Q: What does BEEF-vdW give for GaCr3C (#63)?
A: The density of electronic states g(E) within roughly 0.2 eV on either side of the Fermi level is 1.048 states/eV per atom and the largest atomic spin magnetic moment is 0.000 Bohr magnetons.

Q: What does HSE12 give for vanadium incorporated on the zirconium sublattice in zirconium monotelluride (#187) (substitution level 1/18)?
A: The total spin moment m_s of the cell is 1.993 Bohr magnetons and the largest atomic spin magnetic moment is 2.624 Bohr magnetons.